Crystal & System & Theory & Remark & Result \\
\hline
fluorine substituting for oxygen in amorphous indium gallium zinc oxide (In:Ga:Zn = 1:3:6) & O site originally coordinated by Ga (1.79 Å) and two Zn (1.90, 2.00 Å), E$_F$ at the CBM, referenced to ½F$_2$ and ½O$_2$ & DD-PBE0 & a learned potential made the glass; not checked against measurements; one site in one model & energy of formation for charge state -1 0.12 eV \\
gaseous Ir(C2H4)2 & name: bis(ethylene)iridium & B2GP-PLYP-D3(BJ)//ωB97X-D3(BJ) & not checked against measurements; includes a large, rough spin-orbit shift & VEA 0.97 eV \\